α-cobalt (P63/mmc, #194), Fe(Co), 6.25% Fe-doped, under -3% (0001) epitaxial strain by PBE => density of electronic states g(E) within roughly 0.4 eV on either side of the Fermi level 0.976 states/eV per atom, spin polarization near E_F -60.77 %, total magnetization of the cell 27.02 μ_B, maximum atom-resolved spin moment 2.554 μ_B
monoclinic Hf2N4TiZr (P2/m, #10) by SCAN => density of electronic states g(E) within roughly 0.4 eV on either side of the Fermi level 0.384 states/eV per atom
zinc-blende GeSn by rSCAN (remark: doubtful) => density of electronic states g(E) within roughly 0.4 eV on either side of the Fermi level 0.037 states/eV per atom
rhombohedral Al4C5HfZr (R3m, #160), V(C)^× (site 5 of 5), 33 atoms/cell by PBEsol => density of electronic states g(E) within roughly 0.4 eV on either side of the Fermi level 0.083 states/eV per atom
monoclinic IrSi4Ti3 (Pm, #6), Ga(Si) (site 1 of 4), 12.5% Ga doping by TPSS (remark: doubtful: the average over energy may be far from the value at the Fermi level itself, and can even change the other way) => density of electronic states g(E) within roughly 0.4 eV on either side of the Fermi level 0.525 states/eV per atom
tetragonal Ga5Pd (I4/mcm, #140), Pd(Ga)^× (9-fold site), 48 atoms/cell by PBEsol => density of electronic states g(E) within roughly 0.4 eV on either side of the Fermi level 0.291 states/eV per atom
pyrite-type palladium diarsenide by PBE => density of electronic states g(E) within roughly 0.4 eV on either side of the Fermi level 0.276 states/eV per atom
TiCrV2O8 (C2/m) by LDA (remark: doubtful) => density of electronic states g(E) within roughly 0.4 eV on either side of the Fermi level 0.297 states/eV per atom, spin polarization near E_F -51.77 %
WCu (P4/mmm), neutral W vacancy, under -3% of biaxial strain in the (001) plane, 32-atom cell by optB88-vdW => density of electronic states g(E) within roughly 0.4 eV on either side of the Fermi level 0.659 states/eV per atom
hexagonal C2CrSc (P63/mmc, #194), O(C), 1 out of 16 by TPSS (remark: doubtful: the cell isn't fully relaxed) => density of electronic states g(E) within roughly 0.4 eV on either side of the Fermi level 0.471 states/eV per atom, spin polarization near E_F 11.15 %, total magnetization of the cell 5.455 μ_B, maximum atom-resolved spin moment 1.463 μ_B
PbSi2Ge3 (F222) by PBEsol => density of electronic states g(E) within roughly 0.4 eV on either side of the Fermi level 0.139 states/eV per atom
monoclinic Si4TaTi (C2, #5) by r²SCAN+SOC => density of electronic states g(E) within roughly 0.4 eV on either side of the Fermi level 0.389 states/eV per atom
LuRu3C (Cmmm), neutral Lu-on-Ru antisite (site 1 of 2), under +2.4% of biaxial strain in the (110) plane (on the ordered crystal's own axes), 30-atom cell by r²SCAN => density of electronic states g(E) within roughly 0.4 eV on either side of the Fermi level 0.612 states/eV per atom
Co2PtPdSi4 (Pm) by PBEsol => density of electronic states g(E) within roughly 0.4 eV on either side of the Fermi level 0.274 states/eV per atom
body-centered cubic tantalum by rSCAN => density of electronic states g(E) within roughly 0.4 eV on either side of the Fermi level 1.246 states/eV per atom
hexagonal MoPt (P-6m2, #187), biaxially strained by -1% in the (0001) plane by PBE => density of electronic states g(E) within roughly 0.4 eV on either side of the Fermi level 0.770 states/eV per atom
orthorhombic TiNiSi (Pnma) by r²SCAN => density of electronic states g(E) within roughly 0.4 eV on either side of the Fermi level 0.463 states/eV per atom
trigonal C2SiW (P3m1, #156), with -0.5% equibiaxial strain parallel to (0001) in the ordered crystal's frame by PBE => density of electronic states g(E) within roughly 0.4 eV on either side of the Fermi level 0.335 states/eV per atom
orthorhombic GeSiW (Pmmn, #59) by PBEsol => density of electronic states g(E) within roughly 0.4 eV on either side of the Fermi level 0.203 states/eV per atom
orthorhombic O8PtRu3 (Cmmm, #65), N(O) (site 2 of 3), 6.25% N doping by PBEsol (remark: doubtful: the average over energy may be far from the value at the Fermi level itself, and can even change the other way) => density of electronic states g(E) within roughly 0.4 eV on either side of the Fermi level 0.520 states/eV per atom
hexagonal CuPSr (P63/mmc, #194), Sn(P), 1 out of 8 by PBEsol => density of electronic states g(E) within roughly 0.4 eV on either side of the Fermi level 0.200 states/eV per atom
tetragonal CoNi4Si10 (I4/mmm, #139) by TPSS => density of electronic states g(E) within roughly 0.4 eV on either side of the Fermi level 0.231 states/eV per atom
hexagonal NbTe4W (P-6m2, #187), Nb(i)^×, 24 atoms/cell by r²SCAN+rVV10 => density of electronic states g(E) within roughly 0.4 eV on either side of the Fermi level 0.426 states/eV per atom
orthorhombic AsNbPTa (Pmm2, #25) by PBEsol => density of electronic states g(E) within roughly 0.4 eV on either side of the Fermi level 0.230 states/eV per atom